Simulation summary

1. YPt8Sb2 [C2/m]: r2SCAN absorption of a small sphere in water (400 to 700 nm) 16 μm²/μm³, absorption of a small sphere in water (700 to 1350 nm) 4.2 μm²/μm³
2. KTlSnSe2 [C2/m]: r2SCAN+rVV10 mean Bader basin volume (K) 22.0 Å³, mean Bader basin volume (Tl) 35.9 Å³, mean Bader basin volume (Sn) 31.4 Å³, mean Bader basin volume (Se) 37.0 Å³
3. Ca₃IrNaO₆ [#167]: r2SCAN largest spin moment within a sphere 0.79 μB, best other order less best altermagnet -1.7 meV per magnetic atom
4. Na2BaV2O7 [R32]: r2SCAN distance to the next valence band 0.02 eV